With DFT (PBE), we obtain for a two-dimensional (2D) nanosheet of C (remark: doubtful) a vacuum work function of 4.24 eV.

With DFT (PBEsol), we obtain for the orthorhombic PtSi(100) surface (No. 62) (13.9 Å film) a vacuum work function of 5.06 eV. Measurements on PtSi (Pnma) find a work function of 4.97 eV.

With rev-vdW-DF2, we obtain for a (001) slab of osbornite (TiN) (8.3 Å film) a vacuum work function of 2.99 eV. In the lab, TiN (Fm-3m) shows a work function of 3.74 eV (approximate value).

With DFT (PBEsol), we obtain for the Ga4Ni3(001) surface (No. 12) (9.1 Å film) a vacuum work function of 4.50 eV.

With DFT (PBE), we obtain for the ordered Zr0.5Ti0.5Ge(010) surface (No. 38) (3.9 Å film) a vacuum work function of 3.95 eV.

Calculations on the MoWTa(010) surface (No. 38) (9.0 Å film) with DFT (r2SCAN) yield a vacuum work function of 4.66 eV.

Calculations on the (10-10) surface of hcp Ag (P63/mmc) (14.9 Å film) with revPBE yield a vacuum work function of 4.02 eV. Measurements on Ag (Fm-3m) find a work function of 4.52 eV.

Calculations on the layered CoLiO2(11-20) surface (8.4 Å film) with DFT (PBEsol) yield a vacuum work function of 4.37 eV. In the lab, CoLiO2 (R-3m) shows a work function of 4.36 eV (p-type).

Calculations on the PdTh(001) surface (No. 62) (5.8 Å film) with DFT (PBEsol) yield a vacuum work function of 3.15 eV.

With DFT (PBE), we obtain for the Al7Cu(11-20) surface (No. 166) (5.7 Å film) a vacuum work function of 4.20 eV.

Calculations on the BiIn(100) surface (No. 129) (14.7 Å film) with PW91 yield a vacuum work function of 4.10 eV.

With optB86b-vdW, we obtain for a (001) surface slab of NiGe (about 9 Å thick, with Al for the outermost Ge) a vacuum work function of 4.20 eV.

Calculations on Nb at the W position in a sheet of WSe2 (14.3% Nb) with DFT (LDA) yield a vacuum work function of 5.52 eV.

Calculations on the NbTi2N3(001) surface (No. 139) (12.8 Å film) with r²SCAN+rVV10 yield a vacuum work function of 3.18 eV.

Calculations on the NiSi2(110) surface (No. 225) (7.6 Å film) with DFT (PBE) yield a vacuum work function of 4.59 eV. Measurements on NiSi2 (Fm-3m) find a work function of 5.03 eV.

Calculations on the (11-20) surface of Zr2CN (R-3m) (6.5 Å film) with DFT (PBEsol) yield a vacuum work function of 3.30 eV.

With DFT (PBEsol), we obtain for a (100) surface slab of CoRuGeSi (about 14 Å thick (on the ordered crystal's own axes), with Sn for the outermost Ge) a vacuum work function of 4.25 eV.

With DFT (LDA), we obtain for the (010) surface of Ir5CoAl6 (Cmmm) (19.1 Å film) (remark: doubtful) a vacuum work function of 5.14 eV.

Calculations on the MoVN2(11-20) surface (No. 187) (8.5 Å film) with DFT (LDA) yield a vacuum work function of 4.75 eV.

With RPBE+D3, we obtain for the (11-20) surface of trigonal BaSi2 (P-3m1) (6.1 Å film) a vacuum work function of 3.10 eV.

Calculations on a two-dimensional (2D) nanosheet of TaScS6 (No. 6) (1 layer) with DFT (r2SCAN) (remark: doubtful) yield a vacuum work function of 4.39 eV.

With DFT (LDA), we obtain for the ordered Ta0.5Nb0.5C(110) surface (No. 123) (8.9 Å film) a vacuum work function of 3.80 eV.

With DFT (PBEsol), we obtain for the ordered W0.5Mo0.5N(11-20) surface (No. 156) (7.3 Å film) a vacuum work function of 4.25 eV.

With DFT (PBE), we obtain for the C54-TiSi2(100) surface (4.8 Å film) a vacuum work function of 3.94 eV. As measured, TiSi2 (Fddd) has a work function of 3.95 eV.